DFT-HSE06 predicts that Sc on Hf's site in HfZrO4 in P-1 (an ordered alloy, with the pure elements as reservoirs) (remark: a hybrid suits this metal reservoir poorly; not checked against measurements) has a defect formation energy at mid-gap of 0.93 eV, a lowest-formation-energy charge state at midgap of -1 e, a defect formation energy at the valence band maximum (q = +1) of 1.72 eV and a defect formation energy at the valence band maximum (q = -1) of 3.65 eV.

r2SCAN-D4//ωB97X-D3(BJ) predicts that the gas-phase dissociative ionization e⁻ + Sc(OH)(OiPr)2 → Sc(OiPr)2 + OH⁺ + 2 e⁻ (remark: not checked against measurements) has a 0 K thermochemical threshold energy of 18.25 eV.

DFT-HSE06 gives the Si_Ga–Fe_Ga complex in wurtzite gallium mononitride (most favourable atomic arrangement for each defect charge) (remark: not checked against measurements) a (0/+1) donor level above the valence band of 2.17 eV, a dε(+1/0)/dP, referenced to the VBM of 8 meV/GPa and a linear pressure coefficient of E_CBM − ε(+1/0) of 30 meV/GPa.

G0W0@ωB97X-D3(BJ)//ωB97X-D3(BJ) gives gaseous GaMe3(PMe3) (name: trimethyl(trimethylphosphine)gallium) a binding energy of occupied level 1, counted from the highest, with levels of like energy grouped of 8.8 eV.

PBE0-D3(BJ)//ωB97X-D3(BJ) gives the gas-phase dissociative electron attachment e⁻ + AsMe2(SiMe3) → AsMe2⁻ + SiMe3 (remark: not checked against measurements) a 0 K thermochemical threshold energy of 2.20 eV.

r2SCAN+rVV10 predicts that the band of the symmetric N-C stretch of CH3 bonded to N (3 modes per cell) at the reacting site after the step O-H* + Hf(NMe2)4 → O-Hf(NMe2)3* + HNMe2 on Si0.5Ge0.5(100), with OH on each dimer's Si and H on its Ge, on alternate sides of the row (1.2 nm² cell) (remark: one random arrangement of the alloy; the product may have lower forms) has a mean bond distance of the stretching bonds of 1.449 Å, a bond-parallel Cartesian force constant k_∥ between the two bonded atoms of 20.4 eV/Å² and a relative weight of the specified vibration in the band of 69 %.

DFT (LDA) gives HfO2:Pr (Pca2₁, 18.8% cation-site substitution, 4.69% of O sites vacant for charge balance) (zero external stress, one Hf26Pr6O61 SQS supercell, one domain, index 1 for the long axis and 3 for the polar axis, pointing along P relative to fluorite) (remark: not checked against measurements; the polar phase is strongly distorted) an elastic constant C11 of 368 GPa, an elastic constant C22 of 369 GPa, an elastic constant C33 of 364 GPa, an elastic constant C23 of 143 GPa, an elastic constant C13 of 131 GPa and an elastic constant C12 of 146 GPa.

RPBE//r2SCAN+rVV10 gives the removal of one surface atom as ZrBr(g) on Br-covered ZrN(100) at a coverage of 9.5 Br atoms/nm², starting from the clean surface (cell area 0.84 nm²) (remark: not checked against measurements; an upper bound) an E_removal (easiest site found, any ligands from the surface) of 5.57 eV.

DFT-r2SCAN gives a Ga atom (bonded to 5 O; 3.92 Å from the defect) at interstitial H (charge -1; as H on metal; nearest metals In at 1.8 Å, In at 2.0 Å, Ga at 3.2 Å, Zn at 3.3 Å and Ga at 3.5 Å) in amorphous phase of In-Ga-Zn-O with 3:1:1 cation stoichiometry (remark: not checked against measurements; a learned potential made the glass; usually not the lowest form at this charge; without the cell's charged background, about 0.2 eV higher per unit of positive charge; with the core hole its sign may differ) an initial-state Ga 1s core-level binding energy shift relative to the Ga average in the defect-free film of -0.22 eV and a change in the atom's initial-state Ga 1s binding energy on introducing the defect of 0.04 eV.

r2SCAN+rVV10 on r2SCAN geometries gives an interstitial Co in PSG, P/Si = 0.125 (q = +2, E_F = E_g/2 above the VBM, average of the lowest-energy sites of all cells) (remark: not checked against measurements; the glass is a bond-switching model) an insertion energy relative to bulk Co of 2.89 eV and a solution energy relative to a free Co atom of -2.01 eV.

transition-state theory with Eckart tunneling on PW6B95-D3(BJ)//ωB97X-D3(BJ) gives the gas-phase protolysis TaH3Cp2 + HCl → TaH2Cp2Cl + H2 (remark: the same calculation in ωB97M-V missed its lab check on rates) a log10(k_∞/cm³ molecule⁻¹ s⁻¹) at 100 °C of -21.2, a log10(k_∞/cm³ molecule⁻¹ s⁻¹) at 200 °C of -19.3, a log10(k_∞/cm³ molecule⁻¹ s⁻¹) at 300 °C of -18.1 and a log10(k_∞/cm³ molecule⁻¹ s⁻¹) at 400 °C of -17.2.

r2SCAN+rVV10//rev-vdW-DF2 predicts that HCHO* → HCO* + H* on Rh(111) precovered with 11.9 F/nm² (A = 1.01 nm²) (remark: the same calculation in rev-vdW-DF2 missed its lab check on clean surfaces' barriers; the barrier may be too high, as the path starts above the reactants' lowest state; any barrier to entering the layer is left out; only an estimate, as no saddle converged; the slab's lower magnetic state isn't used) has a saddle-point energy with respect to the gaseous reactant of -0.14 eV.

DFT-r2SCAN predicts that Hf at the Cu(111)/Ta2N(0001) coincidence interface (trigonal Ta2N, Ta-terminated) (optimal segregation site, A = 0.72 nm² per solute, coincidence lattice of 13:9 surface meshes, azimuthal rotation 13.9°, Ta2N strained by -1.2% and -1.2%) (remark: an idealized interface, with no sites tried inside the Ta2N) has a distance from the Hf solute to the nearest Cu atom of 2.61 Å, a Q_Bader(Hf solute) of 1.56 e, a Hirshfeld magnetic moment of the Hf solute of 0.00 μ_B and a Hf solute Voronoi volume of 13.0 Å3.

B3LYP-D4/C-PCM predicts that the third intermediate in the aqueous cleavage of the Si-Si bond of SiH2(NH2)-SiH3 (a cluster model of silicon-rich nitride) by HF (3 further explicit waters, etchant at 1 mol/L, associative path; at this point: with the bond broken and a new group on the center) has a Si–Si_LG distance (LG: leaving group) of 5.813 Å.

RPBE ΔSCF on r2SCAN+rVV10 geometries gives a W atom (in Cl3W; bonded to 3 Cl, and to 4 Ta of the surface) of the adsorbed product of the step WCl4* → WCl3* + Cl* (earlier: WCl5 dissociates at its bond to Cl) on bare Ta(110) (coverage 0.81 per nm²) (remark: not checked against measurements; the product may have lower forms; less sure for a transition metal in a compound) a XPS chemical shift of W 4f7/2 vs. W bonded to 6 F in WF6(g) (adsorbate-free surface work function added) of -9.67 eV.

LAK on r2SCAN geometries gives a Zn atom (bonded to 4 O; 2.52 Å from the defect) at an O vacancy holding one H (charge -1; as H on metal; the missing O was bonded to 2 Ga and 1 Zn; nearest metals Ga at 1.7 Å, Zn at 1.9 Å, Ga at 2.5 Å, Zn at 3.2 Å and Ga at 3.3 Å) in amorphous phase of In-Ga-Zn-O with 1:3:6 cation stoichiometry (remark: such values missed their lab check; a learned potential made the glass; it may ionize in a larger cell; metals trap two of the electrons, and in HSE06 such forms are almost never as stable as charge +1; the sign means little, as η is near 1) a ⁶⁷Zn NQCC (C_Q) of 34.4 MHz.

r2SCAN on r2SCAN+rVV10 geometries gives the reaction Ge-S + H2 → Ge-H + H-S of one molecule with one Ge-S bond in GeS2 (amorphous) (for one representative 2.26 Å Ge–S bond, attacked Ge coordinated by 4 S, leaving S by 2 Ge, Ge–S–Ge angle 82°) (remark: barely checked against measurements; a learned potential made the glass; probably about 0.2 eV too low, to judge by coupled cluster on molecules) a transition-state energy relative to the gas-phase molecule and pristine glass of 2.19 eV and an E_a (from the molecule's lowest state next to the bond) of 1.88 eV.

r2SCAN on r2SCAN+rVV10 geometries gives the reaction Al-O + H2 → Al-H + H-O of one molecule with one Al-O bond in Al3O3N (amorphous) (one representative 1.76 Å bond, attacked Al coordinated by 2 O and 2 N, leaving O by 3 Al at 93° and 137° to that bond) (remark: not checked against measurements; a learned potential made the glass; the search is unsure in glasses with a metal) an encounter complex energy relative to the infinitely separated molecule and glass of 0.71 eV.

r2SCAN+rVV10 predicts that the point defect Co_i in zincblende indium monoarsenide in F-43m (remark: a lower state may be missing) has a number of unpaired electrons in the +2 charge state of 3, a number of unpaired electrons in the +1 charge state of 2, a μ_Co in the PAW sphere at defect charge state q = +2 of 2.19 μ_B and a μ_Co in the PAW sphere at defect charge state q = +1 of 1.85 μ_B.

DD-PBE0 on HSE06 geometries predicts that the Ta_Zr–Mg_Zr complex in monoclinic zirconium(IV) oxide in P2_1/c (charge 0, spin 1/2, about C1 symmetry, nucleus: Zr with 7 O at 2.03 to 2.27 Å, 2.2 Å from the atom with the most spin) (remark: this charge is never the stable one; the isotropic part is numerically unsure by about 3 MHz; the isotropic part lacks core polarization) has an isotropic ⁹¹Zr HFCC of 10.7 MHz.

DFT (LDA) gives Ruddlesden-Popper-type Sr4Sn3O10 (fully relaxed, space group P21/c, axes of the ideal Ruddlesden-Popper cell with a ≤ b) (remark: this method missed its lab check; the Ruddlesden-Popper cell can't hold tilts that may lower it) a unit cell parameter a of 4.016 Å, a b of 4.016 Å, a cell parameter along the c axis of 28.427 Å and a V_f.u. of 229.19 Å3.

TASK gives interstitial H near the pseudomorphic Al0.25Ga0.75As/GaAs(001) interface (2.8 Å into the Al0.25Ga0.75As from interface 1, bonded to 1 As + 1 Ga at charge +1, bonded to 1 Al at charge -1) (remark: one site in one model; a metastable level in HSE06; its depth differs with its charge; the same calculation in HSE06 missed its lab check) an ε(+1/0) − E_VBM, GaAs of 1.19 eV.

DFT-HSE06 gives the point defect Li_Mo in molybdenite (moly disulfide) in P6_3/mmc (remark: a lower state may be missing) a (-2/-1) double acceptor level below the conduction band of 0.47 eV.

r2SCAN+rVV10 predicts that the removal of one surface atom as SiF3(g) on 4H-SiC(000-1), with one H on each top C atom, after adsorbing 3.1 HF per nm² (0.98 nm² cell) (remark: not checked against measurements; a rebuilt layer, which a real surface needn't reach; an upper bound; on the hexagonally stacked one of this polytype's two terraces) has an E_removal (easiest site found, any ligands from the surface) of 4.13 eV.